Computed values

Calculations on a surface Ru atom (bonded to 9 Ru, and to Si of the adsorbate; level with the adsorbate-free surface's top heavy atom) beside the adsorbed product of the step SiCl4 → SiCl3* + Cl* on adsorbate-free Ru(0001) (adsorbed at an areal density of 0.99/nm²) with r2SCAN on r2SCAN+rVV10 geometries (remark: the product may have lower forms) yield a Ru Bader charge (ground state) of -0.35 e and a Ru Bader charge (core-hole state, incl. hole charge) of -0.63 e.